Calculated properties

Formula; System; Theory; Remark; Initial-state chemical shift of the O 1s binding energy from its mean in the defect-free film [eV]; O 1s binding energy shift without final-state effects, relative to the same atom in the absence of the defect [eV]
underdense amorphous InGaZnO₄ of density 4.75 g/cm³; "O atom (bonded to 3 In; 3.45 Å from the defect) at interstitial H (charge -1; as H on metal; nearest metals Ga at 1.6 Å, In at 2.2 Å, Zn at 3.5 Å, Zn at 3.8 Å and In at 4.0 Å)"; r²SCAN; "not checked against measurements; a learned potential made the glass; usually not the lowest form at this charge; without the cell's charged background, about 0.2 eV higher per unit of positive charge; with the core hole its sign may differ"; -0.37; 0.08